With DFT (r2SCAN), we obtain for MnAl (I41/amd) a magnetic moment of 1.46 μB/atom.
Calculations on a (10-11)-oriented surface of hexagonal Gd2O2S (d_slab = 5.9 Å) with DFT (r2SCAN) yield a magnetic moment of 2.80 μB/atom.
Calculations on a thin film exposing the (10-11) face of Fe3SnGe (thickness t ≈ 8 Å (ordered-cell indices)) with DFT (r2SCAN) yield a magnetic moment of 1.38 μB/atom.
Calculations on a (11-20)-oriented surface of SrNi2F6 (P-31m, No. 162) (d_slab = 5.2 Å) with DFT-PBEsol yield a magnetic moment of 0.44 μB/atom.
With r²SCAN+rVV10, we obtain for the (001) surface of Fe3Ni2 (Pmna) (11.3 Å film) a magnetic moment of 2.00 μB/atom.
With DFT (r2SCAN), we obtain for TiRe3Pd10Cu2 (Pmmm) a magnetic moment of 0.60 μB/atom.
With PBEsol+SOC, we obtain for Zr5RuCo4 (P4/mmm) a magnetic moment of 0.34 μB/atom.
With hybrid DFT (HSE06), we obtain for a thin film exposing the (0001) face of Al (about 14 Å thick, with titanium in place of the outermost aluminum) a magnetic moment of 0.59 μB/atom.
With DFT-PBEsol, we obtain for MgZr3Co3Ru (Cm, No. 8) a magnetic moment of 0.13 μB/atom.
With DFT (r2SCAN), we obtain for RuCo3 (P-3m1, No. 164) a magnetic moment of 1.33 μB/atom.
With DFT (r2SCAN), we obtain for MnFeSnF6 (C2, No. 5) a magnetic moment of 1.00 μB/atom.
Calculations on the (010) surface of NaNiO2 (P21/c) (4.5 Å film) with DFT-PBEsol yield a magnetic moment of 0.21 μB/atom.